DFT results

- F/Al(110) at a coverage of 6.7 atoms/nm², recoil ejection of AlF from the surface, AlF incl. shared ligands, outward surface-normal recoil of 4.446 eV (one trajectory), 7 Al-Al and 1 F-Al surface bonds, Al 3.85 Å below the top atom, 0.90 nm² cell, 0 K: r2SCAN molecular dynamics kinetic energy of the AlF along the normal (at 226.79 fs) 0.15 eV, kinetic energy of the AlF along the normal (at 295.44 fs) 0.09 eV, kinetic energy of the AlF along the normal (at 383.71 fs) 0.06 eV, kinetic energy of the AlF along the normal (at 485.05 fs) 0.06 eV, kinetic energy of the AlF along the normal (at 576.58 fs) 0.08 eV